Simulation summary

half-Heusler ScPtSb
functional: PBE
CBM effective mass: 1.15 m_0

GaAlN2 in Pmn21, -3% biaxial strain parallel to (100)
functional: PBEsol
CBM effective mass: 0.27 m_0

AlN, [0001] axis strained by +1.6%, remaining dimensions unchanged
functional: r2SCAN
CBM effective mass: 0.30 m_0

Cs2LaYZn2Te6 in C2/m
functional: PBE
CBM effective mass: 0.35 m_0

In4AlP5 in Imm2
functional: GLLB-SC
CBM effective mass: 0.11 m_0

BSbO4 in P6422
functional: PBEsol
CBM effective mass: 0.42 m_0

HfPtS2Se2 in P3m1, -1% uniaxial strain along [1-100]
functional: GLLB-SC
remark: doubtful: the result may have an error that comes from the set-up or the analysis
CBM effective mass: 0.58 m_0

LiBiO3 in R-3c
functional: PBE
CBM effective mass: 0.57 m_0

Al4As3Sb in R3m, under an applied pressure of 4 GPa
functional: PBE
CBM effective mass: 0.32 m_0

LiAlSi2N4 in I-4
functional: PBE
CBM effective mass: 0.42 m_0

Bi2InGaO6 in P-6m2
functional: PBE
CBM effective mass: 0.40 m_0

h-BN, +0.8% [1-100] uniaxial strain
functional: rev-vdW-DF2
CBM effective mass: 0.52 m_0